{"formula": "ordered SnS1.5Se0.5", "sg": "Cm, #8", "xc": "LDA", "theoretical electronic band gap [eV]": 0.5}